First-principles data

crystal & symmetry & system & functional & result \\
\hline
hafnium silicide Hf₅Si₃ & P3̄1m & La substitutional on Hf (La_Hf) (15-fold site), 1 in every 30 substituted & r²SCAN & a-axis lattice constant 7.891 angstrom; unit cell dimension c 5.515 angstrom; average of the 15 shortest interatomic distances from the doping site 3.281 angstrom; relative change in volume per atom 1.638 % \\
K2TiO3 & Cmcm & Rb substituting for K, 1 in 12 & HSE & a-axis lattice constant 10.14 angstrom; cell parameter along the b axis 6.990 angstrom; unit cell dimension c 5.458 angstrom; average of the 5 shortest interatomic distances from the doping site 2.857 angstrom; relative change in volume per atom 0.892 % \\
SrPt2B & P3212 & N substituting for B, 1 in 9 & r²SCAN & a-axis lattice constant 5.634 angstrom; unit cell dimension c 7.579 angstrom; average of the 4 shortest interatomic distances from the doping site 2.140 angstrom; relative change in volume per atom -0.269 % \\
Ba-Al-Sn compound Ba₃Al₂Sn₃ & P2₁/m & - & r²SCAN & a-axis lattice constant 4.868 angstrom; cell parameter along the b axis 16.43 angstrom; unit cell dimension c 7.053 angstrom \\